First-principles data

oxygen vacancy in amorphous InGaZnO₄ (cooling rate 270 K/ps), electron chemical potential at the CBM, ½O₂ as the reservoir | HSE (remark: a learned potential made the glass; not checked against measurements) | standard deviation over samples of the lowest formation energy plus long-range migration barrier (charge +2): 0.19 eV